{"compound": "SrCaMg2Bi4", "space_group": "#107", "method": "r²SCAN+rVV10", "imaginary dielectric function ε2 (interband only) at 3 eV": 19, "imaginary dielectric function ε2 (interband only) at 5 eV": 7.6}
{"compound": "La2Zn2Ge", "space_group": "C2/m", "method": "r2SCAN", "imaginary dielectric function ε2 (interband only) at 3 eV": 14, "imaginary dielectric function ε2 (interband only) at 5 eV": 7.9}
{"compound": "Sr3Au2Sn3", "space_group": "#63", "method": "r2SCAN", "imaginary dielectric function ε2 (interband only) at 0.5 eV": 25, "imaginary dielectric function ε2 (interband only) at 0.75 eV": 23, "imaginary dielectric function ε2 (interband only) at 1 eV": 13, "imaginary dielectric function ε2 (interband only) at 1.25 eV": 13, "imaginary dielectric function ε2 (interband only) at 1.5 eV": 15, "imaginary dielectric function ε2 (interband only) at 2 eV": 18}
{"compound": "Y2PdCuGa4", "space_group": "#38", "method": "r2SCAN", "imaginary dielectric function ε2 (interband only) at 3 eV": 13, "imaginary dielectric function ε2 (interband only) at 5 eV": 9.5}
{"compound": "YMg3Pd2", "space_group": "#191", "method": "r2SCAN", "imaginary dielectric function ε2 (interband only) at 3 eV": 7.5, "imaginary dielectric function ε2 (interband only) at 5 eV": 3.7}
{"compound": "EuCoOS", "space_group": "#186", "method": "r2SCAN", "imaginary dielectric function ε2 (interband only) at 0.5 eV": 21, "imaginary dielectric function ε2 (interband only) at 0.75 eV": 14, "imaginary dielectric function ε2 (interband only) at 1 eV": 9.2, "imaginary dielectric function ε2 (interband only) at 1.25 eV": 4.5, "imaginary dielectric function ε2 (interband only) at 1.5 eV": 3.5, "imaginary dielectric function ε2 (interband only) at 2 eV": 2.7}
{"compound": "SmPtSn", "space_group": "Pnma", "method": "r2SCAN", "imaginary dielectric function ε2 (interband only) at 0.5 eV": 39, "imaginary dielectric function ε2 (interband only) at 0.75 eV": 26, "imaginary dielectric function ε2 (interband only) at 1 eV": 23, "imaginary dielectric function ε2 (interband only) at 1.25 eV": 23, "imaginary dielectric function ε2 (interband only) at 1.5 eV": 17, "imaginary dielectric function ε2 (interband only) at 2 eV": 12}
{"compound": "LaRh", "space_group": "#63", "method": "r2SCAN", "imaginary dielectric function ε2 (interband only) at 3 eV": 17, "imaginary dielectric function ε2 (interband only) at 5 eV": 8.5}
{"compound": "Sr3Ag4Sn4", "space_group": "#71", "method": "r2SCAN", "imaginary dielectric function ε2 (interband only) at 3 eV": 7.0, "imaginary dielectric function ε2 (interband only) at 5 eV": 5.0}
{"compound": "LuCuSb2", "space_group": "#129", "method": "r2SCAN", "imaginary dielectric function ε2 (interband only) at 0.5 eV": 23, "imaginary dielectric function ε2 (interband only) at 0.75 eV": 20, "imaginary dielectric function ε2 (interband only) at 1 eV": 16, "imaginary dielectric function ε2 (interband only) at 1.25 eV": 15, "imaginary dielectric function ε2 (interband only) at 1.5 eV": 16, "imaginary dielectric function ε2 (interband only) at 2 eV": 16}
{"compound": "Sc8Ge3PSe4", "space_group": "#166", "method": "r2SCAN", "imaginary dielectric function ε2 (interband only) at 3 eV": 9.7, "imaginary dielectric function ε2 (interband only) at 5 eV": 8.1}
{"compound": "NiIr2Ge4", "space_group": "#12", "method": "r2SCAN", "imaginary dielectric function ε2 (interband only) at 3 eV": 15, "imaginary dielectric function ε2 (interband only) at 5 eV": 12}
{"compound": "Sc3RhAg2", "space_group": "#65", "method": "r2SCAN", "imaginary dielectric function ε2 (interband only) at 3 eV": 8.9, "imaginary dielectric function ε2 (interband only) at 5 eV": 8.0}
{"compound": "La3YSc3Se8", "space_group": "#166", "method": "r²SCAN+rVV10", "imaginary dielectric function ε2 (interband only) at 0.5 eV": 23, "imaginary dielectric function ε2 (interband only) at 0.75 eV": 11, "imaginary dielectric function ε2 (interband only) at 1 eV": 4.2, "imaginary dielectric function ε2 (interband only) at 1.25 eV": 2.4, "imaginary dielectric function ε2 (interband only) at 1.5 eV": 1.9, "imaginary dielectric function ε2 (interband only) at 2 eV": 1.9}
{"compound": "Y3IrPt2Sn3", "space_group": "P-62m", "method": "r2SCAN", "imaginary dielectric function ε2 (interband only) at 0.5 eV": 14, "imaginary dielectric function ε2 (interband only) at 0.75 eV": 7.9, "imaginary dielectric function ε2 (interband only) at 1 eV": 10, "imaginary dielectric function ε2 (interband only) at 1.25 eV": 13, "imaginary dielectric function ε2 (interband only) at 1.5 eV": 19, "imaginary dielectric function ε2 (interband only) at 2 eV": 19}
{"compound": "NbWMo14", "space_group": "#123", "method": "r2SCAN", "imaginary dielectric function ε2 (interband only) at 0.5 eV": 32, "imaginary dielectric function ε2 (interband only) at 0.75 eV": 23, "imaginary dielectric function ε2 (interband only) at 1 eV": 23, "imaginary dielectric function ε2 (interband only) at 1.25 eV": 22, "imaginary dielectric function ε2 (interband only) at 1.5 eV": 27, "imaginary dielectric function ε2 (interband only) at 2 eV": 30}